First-principles data

According to optB88-vdW//r2SCAN+rVV10, (dimethylamino)trimethylsilane adsorbed on dried amorphous SiO2 with 1.4 × 10¹⁴ free OH/cm² and strained, exposed surface Si (1.45 nm² of surface per supercell) (remark: not checked against measurements; one patch of a glass that a learned potential made; the slab has a lower form) has a molecular adsorption energy (negative if bound) of -1.95 eV.